Q: What does SevenNet-l3i5 (machine-learned potential) give for BeHgZn2Te4 (P-4m2)?
A: The lowest optical phonon at the zone centre (negative if imaginary) is 27.06 cm⁻¹.

Task: estimate the DFT-HSE06 result for Al2In2PAsSb2 (Cm) (-1% uniaxial strain along [100]).
Answer: lowest optical phonon at the zone centre (negative if imaginary) 40.48 cm⁻¹

Q: What does DFT-r2SCAN give for In$_{2}$Al$_{2}$N$_{3}$P (Pmm2)?
A: The lowest optical phonon at the zone centre (negative if imaginary) is 83.28 cm⁻¹.

Task: estimate the DFT-PBEsol result for Zr$_{2}$TaSiC$_{4}$ (P3m1).
Answer: lowest optical phonon at the zone centre (negative if imaginary) 52.68 cm⁻¹

Task: estimate the PET-OMAD-S (machine-learned potential) result for AgInGa4S4Se4 (P-42m) (+1.5% shear strain between [110] and [001]).
Answer: lowest optical phonon at the zone centre (negative if imaginary) 27.90 cm⁻¹

Q: What does PET-MAD-S 1.6 (machine-learned potential) give for CsSrInCl$_{6}$ (P312)?
A: The lowest optical phonon at the zone centre (negative if imaginary) is 13.67 cm⁻¹.

Q: What does DFT-r2SCAN give for Zr$_{4}$Si$_{2}$CN (P$\bar{3}$m1) (-2.25% equibiaxial strain in (0001))?
A: The lowest optical phonon at the zone centre (negative if imaginary) is 86.34 cm⁻¹.

Q: What does DFT-PBEsol give for Y$_{3}$Ag$_{2}$Al (P4/mmm)?
A: The lowest optical phonon at the zone centre (negative if imaginary) is 69.72 cm⁻¹.